Calculated properties

Formula; Space group; Method; Volume [Å³ per atom]
Cd2CuGaTe4; Cm; WC; 31.1